When CaCo7F16 (I422, tetragonal) is calculated with HSE06, the net spin moment is 0.12 Bohr magnetons per atom.
When ThGeO4 (I41/amd) is calculated with HSE06, the net spin moment is 0.00 Bohr magnetons per atom.
We ran r2SCAN+rVV10 on Sc3Nb2Bi3 (P63/mcm) and found that its net spin moment is 0.00 Bohr magnetons per atom.
When As2LaLi3 (R-3m, rhombohedral) is calculated with r2SCAN, the net spin moment is 0.00 Bohr magnetons per atom.
When VReCo2B2 (Pmn21) is calculated with r2SCAN, the net spin moment is 0.00 Bohr magnetons per atom.
We ran r2SCAN on GeRu3 (P4/mmm, tetragonal) and found that its net spin moment is 0.00 Bohr magnetons per atom.
When Al3GaLi4Se4Te4 (P1, triclinic) is calculated with HSE06+D3, the net spin moment is 0.00 Bohr magnetons per atom.
We ran r2SCAN on Li11O16P4 (P2_1/m, monoclinic) (remark: the magnetic order is undecided) and found that its net spin moment is 0.03 Bohr magnetons per atom.
We ran r2SCAN on F6PtSn (R-3, rhombohedral) and found that its net spin moment is 0.00 Bohr magnetons per atom.
We ran r2SCAN+rVV10 on BO4Pa (C2/m, monoclinic) and found that its net spin moment is 0.00 Bohr magnetons per atom.
We ran r2SCAN on FeMoSi (F-43m, cubic) and found that its net spin moment is 0.00 Bohr magnetons per atom.
When W2Pd (C2/m) is calculated with r2SCAN, the net spin moment is 0.00 Bohr magnetons per atom.
We ran r2SCAN on CsAlW2O8 (R-3m) and found that its net spin moment is 0.00 Bohr magnetons per atom.
When AlCuLi2 (F-43m, cubic) is calculated with r2SCAN, the net spin moment is 0.00 Bohr magnetons per atom.
When Au14Ba13Bi14 (R-3m, rhombohedral) is calculated with r2SCAN, the net spin moment is 0.00 Bohr magnetons per atom.
When CeLa2O10Ti2Y (Pm, monoclinic) is calculated with r2SCAN (remark: the magnetic order is undecided), the net spin moment is 0.06 Bohr magnetons per atom.